hydroxylated monoclinic HfO2(-111) slab carrying 2.3 bridging and 2.3 terminal OH groups per square nanometer, band of the antisymmetric deformation of CH3 bonded to S (2 modes per cell) at the reacting site after the step OH* + MeSO3H → O3SMe* + H2O, in-plane cell area of 1.3 nm² / DFT-PBEsol (remark: such values missed their lab check in r2SCAN+rVV10; the product may have lower forms) / harmonic wavenumber (intensity-weighted mean): 1378 cm-1
bilayer of H-WSeTe (Te-W-Se from the bottom) on H-WSeTe (Se-W-Te from the bottom) midway between AbA BaB and AbA CbC stacking, bottom-up stacking notation, uppercase anions / optB86b-vdW (remark: not checked against measurements; sensitive to the choice of valence shells) / energy relative to AbA BaB stacking: 42.57 meV per unit cell / interlayer spacing between the facing atomic planes: 3.716 Å
cubic zirconium mononitride (ZrN) [Fm-3m], Pd interstitial migration / DFT (r2SCAN) / Bader charge of Pd (in the lowest state): -1.22 e / magnetic moment of Pd (in the lowest state): 0 μB / relaxation volume (in the lowest state): 25.3 Å³ / shortest Pd-N distance (in the lowest state): 2.02 Å / shortest Pd-Zr distance (in the lowest state): 2.44 Å
cubic carbon (C) [Fd-3m], complex of a substitutional Sn impurity and a substitutional O impurity, defect charge -1, electron spin 1/2, point symmetry ~C1 / r2SCAN on HSE06 geometries / net spin on all the C atoms: 0.92 electrons / net spin on all the O atoms: 0.08 electrons / net spin on all the Sn atoms: 0.00 electrons
Ge- and Ce-codoped o-ZrO2 (Pca2₁), Ge at 3.12% and Ce at 3.12% of the cation sublattice, zero pressure, single Zr30GeCeO64 SQS realization, uniform (no nucleation or domain walls) switching through the tetragonal phase / DFT-PBEsol (remark: not checked against measurements) / switching barrier: 20.0 meV per formula unit / energy of the reversed state relative to the start, with the dopants left in place: -4.3 meV per formula unit / spontaneous polarization (half the charge switched along c): 48.3 μC/cm²
the reaction SiH3Cl* → SiH2Cl* + H* on Si-terminated C54-TiSi2(111) precovered with 15.4 F per nm², 1.36 nm² cell / harmonic transition-state theory on RPBE//rev-vdW-DF2 (remark: the layer has a lower arrangement that the search missed; the barrier may be too high, as the path starts above the reactants' lowest state; the surface itself rearranges; counts from the reactant's rearranged layer; the top may be too high, as its layer is in a higher form than the reactant's; may include a further rebuilding of the surface) / log10 of the reaction probability per collision from the gas (300 °C, if the layer doesn't block it): -32.5
SiO2 on Si(001), Si dangling bond (backed by three Si, a model of the Pb1 centre) near the interface, 0.6 Å into the Si from interface 2, total charge 0, reaction: Si-H + H2S → Si-SH + H2 / DFT (r2SCAN) (remark: one path at one site in one model; the reactants have a lower arrangement; not checked against measurements) / energy of the initial state relative to the neutral passivated site alone and H2S in the gas: 0.95 eV
clean NiSi(010) surface (indexed in Pnma with b as the shortest axis), C atom (bonded to 3 H and C; 3.8 Å above the adsorbate-free surface's top heavy atom; one of 2 alike) of intact adsorbed SiH2(NEt2)2, at a coverage of 0.44/nm² / r2SCAN+rVV10 (remark: the thin slab distorts; the surface is metastable, as it has a lower form) / bond length C-H: 1.09 Å / bond length C-C: 1.52 Å
amorphous In-Ga oxide (In:Ga = 1:5), In atom (bonded to 6 O; 3.66 Å from the defect) at an O vacancy (charge 0; the missing O was bonded to 1 In and 2 Ga; nearest metals Ga at 1.3 Å, Ga at 1.4 Å, In at 2.6 Å, Ga at 3.3 Å and In at 3.7 Å) / DFT (r2SCAN) (remark: not checked against measurements; a learned potential made the glass; with the core hole its sign may differ) / initial-state In 1s binding-energy shift (relative to its element's mean in the defect-free film): -0.27 eV / initial-state In 1s binding-energy shift (relative to the same atom without the defect): 0.04 eV
gas-phase dissociative ionization e⁻ + CrO2(OH)(OiPr) → CrO(OH)(OiPr)⁺ + O + 2 e⁻ / r2SCAN-D4//ωB97X-D3(BJ) (remark: not checked against measurements; the double hybrid and the other functionals disagree) / thermochemical threshold energy at 0 K: 13.33 eV
melt-quenched amorphous InGaZnO4 (quench rate 3 K/ps), Ga atom (bonded to 5 O; 2.55 Å from the defect) at an O vacancy holding one H (charge +1; as H on metal; the missing O was bonded to 1 In, 1 Ga and 1 Zn; nearest metals Zn at 1.8 Å, In at 2.0 Å, Ga at 2.5 Å, Ga at 3.3 Å and In at 3.7 Å) / LAK on r2SCAN geometries (remark: such values missed their lab check; a learned potential made the glass) / quadrupole coupling C_Q of ⁷¹Ga: 21.6 MHz
the gas-phase abstraction SiF4 + SiCl3 → SiF3 + SiCl3F / PW6B95-D3(BJ)//ωB97X-D3(BJ) (remark: the same calculation in ωB97M-V missed its lab check on activation energies) / activation enthalpy at 298 K (from separated reactants, doublet path): 121.3 kJ/mol
Ga DB (Sb_2O back-bonded) near Al2O3/GaSb(001) with Ga termination, 0.2 Å into the GaSb from interface 1, the upper cation-terminated (001) face of GaSb against Al2O3, total charge 0, reaction: Ga• + HF → Ga-F + H / DFT (r2SCAN) (remark: one path at one site in one model; the released atom ends up bonded, not free; an end point may not be fully relaxed; a higher saddle may be missing; more than one step, with one saddle converged; not checked against measurements) / energy of the transition state relative to the neutral dangling bond alone and HF in the gas: 0.55 eV
clean InN(000-1)-2×2 with In adatoms, reaction InCH3(g) → InCH3* (adsorption of a growth species), 1.30 nm² cell / r2SCAN+rVV10 (remark: not checked against measurements; a bond of the slab itself opens) / adsorption energy (negative if bound): -3.58 eV
near-interface Si DB (three Si back bonds) with extra S in HfO2/Si(001), depth 0.6 Å in the Si, upper (001) face against HfO2, interface 1 / TASK (remark: one site in one model; shallow levels aren't counted; a lower structure may be missing; the passivant also bonds to other atoms; the defect moves or rebonds away from this site) / stable charge across the gap of Si: 0.00 e
β-Si3N4 [P63/m], Sc on Si's site, charge 0, spin 1/2, about Cs symmetry, nucleus: N with 3 Si at 1.71 to 1.74 Å, 2.74 Å from the atom with the most spin, mean of 2 alike / DD-PBE0 on HSE06 geometries / isotropic ¹⁴N hyperfine coupling a: 0.36 MHz / axial ¹⁴N hyperfine coupling b (A∥ = a + 2b): 1.43 MHz / quadrupole coupling eQVzz/h of ¹⁴N: -2.28 MHz / net spin on the atom (in its Voronoi cell): 0.021 electrons
amorphous oxide of In and Zn in the atomic ratio 1:2, O atom (bonded to 3 In and 1 Zn; 2.23 Å from the defect) at interstitial H (charge -1; as a hydroxyl; nearest metals Zn at 2.5 Å, Zn at 2.5 Å, In at 2.7 Å, In at 2.9 Å and Zn at 3.0 Å) / DFT (r2SCAN) (remark: such values missed their lab check; a learned potential made the glass; it may ionize in a larger cell; metals trap two of the electrons, and in HSE06 such forms are almost never as stable as charge +1; includes a lasting rearrangement of the glass) / quadrupole coupling C_Q of ¹⁷O: 1.90 MHz / field-gradient asymmetry η: 0.41
neutral hydrolysis of the Si–O bond in the Al silicate model cluster SiF3-OAl(OH)2(H2O) in water, in neat water with 3 additional explicit waters, associative route / LC-ωPBE-D3(BJ)/SMD//B3LYP-D4 (remark: this method missed its lab check; the metal has fewer neighbors than in many solids, so may react far more easily than its film; the metal may hold too few waters; forms with a further bridge, which can be much lower, were left out) / Gibbs energy barrier at 25 °C (largest rise from the reactants or any minimum reached first): 45.7 kJ/mol / log10 of the Eyring rate per bond in s⁻¹ (25 °C, in pure water): 4.8
germanium (Ge), complex of the O interstitial and a vacancy, spin magnetic moments of 0 and 1 μB in charge states 0 and -1, respectively / hybrid DFT (HSE06) / transition level above valence band (0/-1): 0.33 eV / transition level below conduction band (0/-1): 0.46 eV
amorphous In-Ga-Zn-O (In:Ga:Zn = 2:3:1), Ga atom (bonded to 4 O; 2.57 Å from the defect) at an O vacancy (charge +2; the missing O was bonded to 3 In and 1 Ga; nearest metals In at 2.4 Å, In at 2.4 Å, In at 2.5 Å, Ga at 2.6 Å and Ga at 2.6 Å) / DFT (r2SCAN) (remark: such values missed their lab check; a learned potential made the glass; includes a lasting rearrangement of the glass) / quadrupole coupling C_Q of ⁷¹Ga: -18.1 MHz / field-gradient asymmetry η: 0.19
an As dangling bond (backed by two Ga and one Al) with added F near the interface of Al2O3 on As-terminated GaAs(001), 1.0 Å into the GaAs from interface 2, the lower As-terminated (001) face of GaAs against Al2O3 / hybrid DFT (HSE06) (remark: one site in one model; the passivant doesn't stay bonded at the defect; the defect moves or rebonds away from this site) / net spin moment (charge state -2): 0.00 μB / length of the F atom's shortest bond, to Al (charge state -2): 1.721 Å / intrinsic atomic orbital (IAO) charge of the F atom (charge state -2): -0.60 e
amorphous oxide of Ga and Zn in the atomic ratio 2:1, O atom (bonded to 2 Ga and 1 Zn; 3.86 Å from the defect) at interstitial H (charge -1; as H on metal; nearest metals Zn at 1.7 Å, Ga at 1.7 Å, Ga at 2.8 Å, Ga at 3.0 Å and Ga at 3.4 Å) / DFT (r2SCAN) (remark: such values missed their lab check; a learned potential made the glass; usually not the lowest form at this charge) / quadrupole coupling C_Q of ¹⁷O: 6.59 MHz / field-gradient asymmetry η: 0.29
amorphous In-Ga-Zn-O (In:Ga:Zn = 5:1:6), O atom (bonded to 1 In and 3 Zn; to 1 In and 2 Zn without the defect; 3.15 Å from the defect) at an O vacancy holding one H (charge -1; as H on metal; the missing O was bonded to 2 In and 2 Zn; nearest metals Zn at 1.8 Å, In at 1.9 Å, In at 1.9 Å, Zn at 2.5 Å and Zn at 3.1 Å) / LAK on r2SCAN geometries (remark: such values missed their lab check; a learned potential made the glass; the structure isn't a minimum in HSE06; metals trap two of the electrons, and in HSE06 such forms are almost never as stable as charge +1) / quadrupole coupling C_Q of ¹⁷O: 4.00 MHz
homogeneous gas-phase protolytic reaction between SiH(OCH3)3 and H2 producing SiH2(OCH3)2 and CH3OH / ωB97X-D3(BJ) / Si-H distance (new bond in the first product): 1.48 Å / Si-H Mayer bond order (new bond in the first product): 0.95 / Hirshfeld charge on the Si in the first product: 0.44 e / H-O distance (new bond in the second product): 0.96 Å / H-O Mayer bond order (new bond in the second product): 0.98